DFT results

| compound | case | functional | remark | ¹⁷O quadrupolar coupling constant C_Q [MHz] |
|---|---|---|---|---|
| amorphous InGaZnO4 | O atom (bonded to 2 Ga and 2 Zn; 3.77 Å from the defect) at an O vacancy (charge 0; the missing O was bonded to 1 In, 1 Ga and 1 Zn; nearest metals Ga at 1.8 Å, In at 2.1 Å, Zn at 2.4 Å, Ga at 2.8 Å and Ga at 3.2 Å) | HSE06 on r²SCAN geometries | such values missed their lab check; a learned potential made the glass; it may ionize in a larger cell | -3.18 |